According to PBEsol, the (101) surface plane of tetragonal SrCoZnP [P4/nmm, #129] (3.5 Å film) has a maximum site-projected spin moment of 0.005 Bohr magnetons.